According to DFT-PBE, the CoFe(010) surface (space group Amm2) (4.0 Å thick) has a density of states within about 0.2 eV of the Fermi level of 0.894 states/eV per atom, a spin polarisation near the Fermi level of -59.91 % and a largest spin moment on one atom of 2.784 μB. According to DFT (LDA), the FeCo2(001) surface (space group I4/mmm) (10.6 Å thick) has a density of states within about 0.2 eV of the Fermi level of 1.565 states/eV per atom, a spin polarisation near the Fermi level of -42.23 % and a largest spin moment on one atom of 2.266 μB. According to DFT (r2SCAN), the TiCoCuAl(110) surface (space group Pmm2) (8.7 Å thick) has a density of states within about 0.2 eV of the Fermi level of 0.925 states/eV per atom. According to DFT-PBE, the Pt2Cu3(10-11) surface (space group R-3m) (4.6 Å thick) has a density of states within about 0.2 eV of the Fermi level of 0.868 states/eV per atom. At the PBE+D3(BJ) level, an isolated sheet of NbSe2 (space group P63/mmc) (N = 3 layers) shows a density of states within about 0.2 eV of the Fermi level of 0.862 states/eV per atom. At the DFT-PBEsol level, a (100)-cut slab of ordered NiGe0.5Si0.5 (approx. thickness 9 Å, Pd instead of the outermost Ge) shows a density of states within about 0.2 eV of the Fermi level of 0.491 states/eV per atom. According to DFT (r2SCAN), the (010) surface of TaIrSi (space group Pnma) (3.8 Å film) has a density of states within about 0.2 eV of the Fermi level of 0.733 states/eV per atom. According to DFT-PBEsol, β-LiPb (space group Pm-3m) has a density of states within about 0.2 eV of the Fermi level of 0.341 states/eV per atom and a mean Fermi velocity of 13.98 10⁵ m/s. At the DFT-PBE level, the (110) surface of Ru2CoNi (space group Pmmm) (4.2 Å film) shows a density of states within about 0.2 eV of the Fermi level of 1.312 states/eV per atom, a spin polarisation near the Fermi level of -6.48 % and a largest spin moment on one atom of 1.248 μB. At the PW91 level, the ordered MoGe0.5Si1.5(010) surface (space group Amm2) (9.1 Å thick) shows a density of states within about 0.2 eV of the Fermi level of 0.452 states/eV per atom. According to RPBE, the (110) surface of NiRu (space group P4/mmm) (10.9 Å film) has a density of states within about 0.2 eV of the Fermi level of 1.490 states/eV per atom. According to DFT-PBEsol, bcc V has a density of states within about 0.2 eV of the Fermi level of 1.702 states/eV per atom and a mean Fermi velocity of 4.105 10⁵ m/s.